Simulation summary

ScTi₄Rh₅ (space group P4/mmm) by r2SCAN => wavelength at the reflectance minimum 530 nm, minimum reflectance of the dip 42 %
BaNbTeO₆ (space group P3̄1c) by r2SCAN => wavelength at the reflectance minimum 460 nm, minimum reflectance of the dip 5 %